DFT results

When CsMnBr2Cl (P4/mmm) is calculated with r²SCAN+U+rVV10, the electric field gradient (EFG) Vzz at chlorine nuclei is 11.3 ×10²¹ V/m², the η of the EFG at Cl is 0.00, the magnitude of e²qQ/h at the Cl site is 22.2 MHz and the highest pure quadrupole resonance frequency of chlorine is 11.1 MHz. When Y3NiPd (C2/m) is calculated with r2SCAN meta-GGA, the D(EF) is 0.78 per eV per atom. We ran HSE06 hybrid DFT on VIn2NaF6 (R-3m) and found that its calculated smallest valence-to-conduction band separation at the same k-point is 3.40 eV. We ran r²SCAN+U on V4BaO8 (C2/m) and found that its compression modulus is 79 GPa.